Calculated properties

α-cristobalite SiO2(101) with 4.9 single silanols per nm², reaction Ge-O-H* + GaMe3 → Ge-O-GaMe2* + CH4 (next cycle's ligand exchange; following O-H* + GeCl4 → O-GeCl3* + HCl and then O-GeCl3* + H2O → O-GeCl2(OH)* + HCl and then O-GeCl2(OH)* + H2O → O-GeCl(OH)2* + HCl and then O-GeCl(OH)2* + H2O → O-Ge(OH)3* + HCl; the grafted Ge is bonded to one O of the surface), 1.63 nm² cell by transition-state theory on rev-vdW-DF2//r2SCAN+rVV10 (remark: r2SCAN+rVV10 missed its lab check on barriers) => log10 of the reaction rate per free site (s⁻¹) from the gas phase at 1 Torr and 100 °C 0.4, log10 of the reaction rate per free site (s⁻¹) from the gas phase at 1 Torr and 200 °C 0.3, log10 of the reaction rate per free site (s⁻¹) from the gas phase at 1 Torr and 300 °C 0.3, log10 of the reaction rate per free site (s⁻¹) from the gas phase at 1 Torr and 400 °C 0.3, base-10 log of the elementary-step rate constant, in s⁻¹, from the adsorbed initial state at 100 °C 5.0, base-10 log of the elementary-step rate constant, in s⁻¹, from the adsorbed initial state at 200 °C 6.6
isolated slab with 6 metal-atom layers built from bulk P42/nmc Hf0.5Zr0.5O2 in the (101) orientation, indexed on a 3.6 × 3.6 × 5.2 Å cell, Hf and Zr in alternate planes, 1×2 cell, bare, doped with 1 Si for Hf per 90 Å² cell, dopants in the second cation layer at the face with the lower vacuum level before doping by r2SCAN+rVV10 (remark: not checked against measurements; the k-mesh can miss a band edge) => IE at the face with the higher vacuum level in the undoped film 7.18 eV, IE on the side of the slab with the lower vacuum level before doping 6.95 eV, χ, face with the higher vacuum level pre-doping 2.73 eV, EA on the side with the lower vacuum level before dopant incorporation 2.50 eV, computed band gap Eg (counting any surface states) 4.5 eV
amorphous multicomponent oxide with In, Ga and Zn cations in a mole ratio of 3:1:1, O atom (neighbours Ga at 1.83 Å (which has 4 O), Zn at 1.93 Å (4 O), In at 2.16 Å (5 O)), non-defective cell, melt-quench realization 6, spectrum broadened by 1 eV, photon energies calibrated using the experimental ZnO peak by LAK with a full core hole on r2SCAN geometries (remark: such values missed their lab check; a learned potential made the glass) => oxygen K-edge XAS onset (0.25 Mb cross-section threshold) 531.77 eV, centroid energy of the O K-edge absorption spectrum between 528 and 548 eV 538.70 eV, E_peak (O K-edge XAS, peak 1 of 2) 534.3 eV, absorption peak position E_peak at the O K edge (peak 2 of 2) 538.1 eV
HfO2 (Pca21), polar orthorhombic structure, axes b < c < a, in tension along [100], other stresses relaxed by r2SCAN => transverse strain perpendicular to the loading direction and to [010] at 1% tensile strain -0.2 %, transverse strain perpendicular to the loading direction and to [010] at 2.5% tensile strain -0.4 %, transverse strain perpendicular to the loading direction and to [010] at 3.8% tensile strain -0.5 %, transverse strain perpendicular to the loading direction and to [010] at 4.4% tensile strain -0.4 %, transverse strain perpendicular to the loading direction and to [010] at 5% tensile strain -0.3 %
cassiterite (SnO2), defect pair of a N dopant on an O site and an Al dopant on a Sn site, C1-symmetric defect with net charge +4 by RPBE at r2SCAN's lattice (remark: the defect has a further local mode, which wasn't calculated) => mean separation of the defect's nitrogen atom from 2 neighbouring oxygen atoms 1.278 Å, mean separation of the defect's aluminum atom from 3 neighbouring oxygen atoms 1.765 Å
pre-reactive complex in the gas-phase reaction of NbF5 with CH3C(O)OH forming Nb(CH3C(O)O)F4 and HF, singlet spin state by PW6B95-D3(BJ)//ωB97X-D3(BJ) (remark: not checked against measurements) => enthalpy change from the free reactants at 298 K -101.9 kJ mol⁻¹
reaction Ru(Me-amd)2(CO)2(g) + chd(g) → Ru(s) + cyclo[CH2CH2CH2CH2CHCH](g) + 2 CH3NC(CH3)NCH2(g) + 2 CO(g), Me-amd: N,N'-dimethylacetamidinate, chd: 1,3-cyclohexadiene by ωB97M(2) with measured sublimation enthalpies (remark: the same calculation in ωB97M-V missed its lab check) => reaction enthalpy at 298 K 2.67 eV
a single Ni adatom on Cu(111) under 3% of biaxial compression by r2SCAN+rVV10 (remark: functionals disagree on its spin) => distance to the closest Cu atom at the transition state for the easiest surface hop 2.29 Å, elevation above the unadsorbed surface's outermost atom at the activated state of the easiest hop 1.80 Å, Bader charge in the transition state (TS) of the easiest hop 0.14 e, magnitude of the adatom's Hirshfeld magnetic moment (spin only) at the easiest hop's transition state 1.06 μB
Ruddlesden-Popper Sr4Ti3O10 with 1 La_Sr + 1 Na_Sr in a supercell of 2 formula units, lowest-energy ordering found, stress-free, P1 symmetry, axes from the undistorted Ruddlesden-Popper structure (a ≤ b), single-domain clamped crystal at 0 K by r2SCAN+rVV10 with PBEsol's Born charges and ε∞ (remark: this method missed its lab check; the Ruddlesden-Popper cell can't hold tilts that may lower it; the cell is polar, so this may be a frozen ferroelectric's response; its force constants are noisier than usual) => b-axis polarization induced by a 1 MV/cm field of the softer polarity 11.31 μC/cm², volumetric capacitive energy density at 1 MV cm⁻¹ along b, for the field sign giving the larger induced polarization 4.88 J/cm³
Ir(CO)(acac) adsorbed on the (100) facet of Ir, acac: acetylacetonate by rev-vdW-DF2 => d_min(Ir_ads-Ir_surf) 2.59 Å, minimum adsorbate–surface C–Ir distance 2.16 Å, minimum adsorbate–surface O–Ir distance 2.00 Å, maximum C-C bond length within the adsorbate 1.51 Å, longest intra-adsorbate C-O bond length 1.38 Å, Ir–O bond length in the adsorbate 2.33 Å
H occupying a single Ru vacancy in CsCl-type RuSi, 4.2 Å below the mixed Ru–Si termination of the (110) surface, vacancy formation included, H at the side of the vacancy by rev-vdW-DF2 (remark: this method missed its lab check on pure metals) => substitutional formation energy of H on the Ru site relative to ½ H2(g) and bulk Ru 2.75 eV
the gas-phase ligand exchange Ta(CH3)2Cl3 + Al(CH3)3 → Ta(CH3)3Cl2 + Al(CH3)2Cl by ωB97X-D3(BJ) => length of the newly formed Ta–C bond in the first product 2.14 Å, Mayer bond order (MBO) of the newly formed Ta–C bond in the first product 1.10, Hirshfeld atomic charge of tantalum in product 1 0.68 e, Al-Cl bond length in the second product (bond formed by the reaction) 2.11 Å, Mayer bond order between the newly bonded Al and Cl atoms in the second product 1.14, q(Al) (Hirshfeld, second product) 0.58 e
bare, unpassivated (111) Cu2O, C atom (bonded to O and Mo, and to Cu of the surface) of intact adsorbed Mo(CO)6, surface concentration Γ = 0.81 nm⁻² by HSE06 ΔSCF on r2SCAN+rVV10 geometries (remark: its lab check passed, but had no case like this; another termination may be more stable; the surface is metastable, as it has a lower form; partly dissociated, with a bond stretched by over 18%; includes a rearrangement of the slab; a bond of the surface opens; less sure, as electrons probably drifted into a level that the hole pulls down) => C 1s binding energy (referenced to the vacuum level of the adsorbate-free surface, calibrated to one measured line) 292.24 eV
the aqueous cleavage of the Si-Si bond of Si(OH)3-Si(GeH3)3 (a cluster model of SiGe) by HF, 3 further explicit waters, etchant at 1 mol/L, an alternative to the lowest path found, associative path by ωB97M-V/SMD//B3LYP-D4 (remark: this method missed its lab check) => Gibbs energy of activation at 25 °C taken as the largest increase from the reactants or any preceding minimum 61.1 kJ mol⁻¹
elementary step SiI2* → SiI* + I* on the Si-terminated (210) surface of HfSi (cell with b < c < a) by harmonic transition-state theory on rev-vdW-DF2 (remark: this method missed its lab check on barriers) => log10 of the forward rate constant in s⁻¹ at 200 °C 11.1, log10 of the forward rate constant in s⁻¹ at 300 °C 11.4, log10 of the forward rate constant in s⁻¹ at 400 °C 11.6, log10 of the reverse rate coefficient in s⁻¹ per surface site at 300 °C, for unit coverages of the reacting species 10.9, log10 of the probability of reaction per surface impingement from the gas at 300 °C 0.0
interstitial H near the interface of Al2O3 on As-terminated GaAs(001), 1.0 Å into the GaAs from interface 2, the lower As-terminated (001) face of GaAs against Al2O3, bonded to 1 As at charge +1, bonded to 1 As at charge -1 by HISS (remark: one site in one model; shallow levels aren't counted) => energetically favoured charge state with EF at the top of the GaAs valence band 1 e, q(EF = E_CBM), GaAs -1 e